Computed values

With HSE06, we obtain for substitutional In on an Hf site near the amorphous HfO2/amorphous In3GaZn2O8 interface (1.2 Å into the amorphous HfO2 from interface 2, at a site bonded to 6 O) (remark: one site in one model; a metastable level; this method missed its lab check; includes rebonding) a Franck–Condon (vertical) transition level from charge 0 to -1, above Ev of a-In3GaZn2O8 of 2.70 eV, a Franck-Condon relaxation energy in charge state -1 after the vertical transition from 0 of 1.71 eV and a total mass-weighted displacement, 0/-1 of 15.0 amu^½ Å.